First-principles data

formula  system  method  remark  result
the gas-phase dissociative ionization e⁻ + Si(iPr)F3 → Si(iPr)F2⁺ + F + 2 e⁻  -  CCSD(T)//ωB97X-D3(BJ)  not checked against measurements  reaction threshold energy from thermochemistry at 0 K 14.48 eV
bcc-W(001)/F/bcc-W(001) with an interfacial F areal density of 8.3 nm⁻²  listed in order from bottom to top, close-packed rows aligned in plane  PBEsol + Landauer transport  the same calculation in r2SCAN missed its lab check on sharp joins of pure metals; an idealized interface  specific resistance 1.51 fΩ m²; electron reflection coefficient R (mean) 59.2 %; G/A (Landauer) 0.3913 ×10¹⁵ S/m²